Computed values

compound	theory	remark	segregation energy from its most stable site in bulk Ti (negative if bound) [eV]
boundary diffusion of O in hcp Ti along the (10-12)[1-210] symmetric tilt boundary	RPBE	the same calculation in r2SCAN missed its lab check; not relaxed in its magnetic state	-0.09